Crystal  Space group  System  Functional  Remark  Result
scheelite-type BaMoO4  I41/a  interstitial Co  r²SCAN, against HSE06's band edges  -  donor ionisation energy (EC − ED) 0.99 eV; acceptor level position above Ev 4.99 eV; deepest defect level measured from the nearest band edge 2.46 eV
B8 MgTe  -  Cl replacing Te (ClTe)  a hydrogen-like model (on r²SCAN+rVV10's band mass)  a hydrogen-like estimate  donor ionisation energy (EC − ED) 0.01 eV; deepest defect level measured from the nearest band edge 0.01 eV
MgP2  #33  Ta replacing P (TaP)  r²SCAN, against HSE06's band edges  -  donor ionisation energy (EC − ED) 1.79 eV; acceptor level position above Ev 1.44 eV; deepest defect level measured from the nearest band edge 0.61 eV; defect luminescence band maximum 1.12 eV; defect capture barrier Eb (classical) 1.04 eV
Ba2O8Si3  #4  Zn interstitial defect (Zn_i)  r²SCAN, against HSE06's band edges  -  donor ionisation energy (EC − ED) 2.31 eV; acceptor level position above Ev 5.92 eV; deepest defect level measured from the nearest band edge 2.31 eV